low-cristobalite SiO2(101) carrying 4.9 single (Q³) SiOH groups per 100 Å², reaction O-WF5* + AcOH → O-WF4(OAc)* + HF (co-reactant's ligand exchange; following O-H* + WF6 → O-WF5* + HF; the grafted W is bonded to one O of the surface), periodic cell with a 1.63 nm² cross section
functional: r2SCAN+rVV10
saddle-point distance R(H···F) of the bond formed in the reaction: 1.04 Å
saddle-point distance R(W···O) of the bond formed in the reaction: 1.97 Å
TS bond length of the scissile O-H bond: 1.33 Å
TS bond length of the scissile W-F bond: 2.66 Å

N2/Mo(110) with 2.3 acac nm⁻² preadsorbed, 1.75 nm² cell, acac: acetylacetonate
functional: r2SCAN+rVV10//rev-vdW-DF2
remark: the same calculation in rev-vdW-DF2 missed its lab check on clean surfaces; the layer rearranges into a higher form than its reference, and a lower one may exist; the layer has a lower arrangement that the search missed
adsorption energy E_ads (negative = bound): -1.50 eV

the aqueous oxidation of the Si-P bond of SiH2(OH)-PH2 (a cluster model of phosphorus-doped silicon) by H2O2 with HCl, 3 further explicit waters, etchant at 1 mol/L, its parts already together, multistep oxidation
functional: DLPNO-CCSD(T)/CBS//B3LYP-D4 plus ωB97M-V/SMD solvation
remark: this method missed its lab check; the change with temperature is unreliable
log10 of the pseudo-first-order Eyring rate constant per bond in s⁻¹ at 80 °C and 1 mol/L preassociated etchant: -1.4

N3Nb4 [I4/mmm], interstitial F, alternative low-energy configuration, F coordinated to 6 Nb and 12 N, 2.07 Å from the closest Nb site of the defect-free lattice
functional: r²SCAN
remark: rough, from a coarse k-mesh
relaxation volume ΔV_rel: 7.3 Å³

amorphous In-Ga-Zn oxide (In:Ga:Zn = 2:3:1), Zn atom (bonded to 4 O; 3.51 Å from the defect) at an O vacancy holding one H (charge -1; as H on metal; the missing O was bonded to 1 In, 2 Ga and 1 Zn; nearest metals Ga at 1.6 Å, Ga at 1.8 Å, Zn at 2.5 Å, In at 2.8 Å and Ga at 3.3 Å)
functional: HSE06 on r2SCAN geometries
remark: such values missed their lab check; a learned potential made the glass; metals trap two of the electrons, and in HSE06 such forms are almost never as stable as charge +1
⁶⁷Zn quadrupole coupling C_Q (eQV_zz/h): -20.8 MHz

reaction Al(CH3CH(CH2)CH3)* + H* → Al* + CH3CH(CH3)CH3* on Al-terminated D023-ZrAl3(110)
functional: harmonic transition-state theory on r2SCAN+rVV10//rev-vdW-DF2
remark: the same calculation in rev-vdW-DF2 missed its lab check on barriers
log10 of the forward reaction rate per site in s⁻¹ at unit coverages and 200 °C: -6.7
log10 of the forward reaction rate per site in s⁻¹ at unit coverages and 300 °C: -3.2
log10 of the forward reaction rate per site in s⁻¹ at unit coverages and 400 °C: -0.8
log10 of the reverse rate constant in s⁻¹ at 300 °C, per site at unit coverages: -4.3

interstitial-type F defect near the boundary of non-crystalline Al2O3 on non-crystalline InGaZn4O7, inside the amorphous Al2O3 film, 0.1 Å off interface 1, +1 state bonded to 1 aluminum and 1 zinc, -1 state bonded to 2 aluminum
functional: TASK
remark: one site in one model; one charge is only metastable; the glass itself may hold the carrier; includes a wider rearrangement of the stack; involves a charge at which the stack's own anions bond to each other; the defect moves or rebonds away from this site; not converged with the cell's size; the same calculation in HSE06 missed its lab check
ε(+1/0) − E_VBM, a-InGaZn4O7: -0.27 eV
ε(+1/-1) − E_VBM, a-InGaZn4O7: -0.32 eV

zinc-blende gallium(III) antimonide, substitutional Te impurity at the Sb site, q = +1
functional: r²SCAN
remark: such values missed their lab check, which had only other elements; one k-point can split like atoms by about 0.3 eV
initial-state Ga 2p core-level shift (CLS) in binding energy vs. pristine bulk, mean over 4 atoms 2.8 Å from the defect centre: 0.52 eV
initial-state Sb 3d core-level shift (CLS) in binding energy vs. pristine bulk, mean over 9 atoms 4.3 Å from the defect centre: 0.22 eV
initial-state Sb 3d core-level shift (CLS) in binding energy vs. pristine bulk, mean over 2 atoms 4.4 Å from the defect centre: 0.22 eV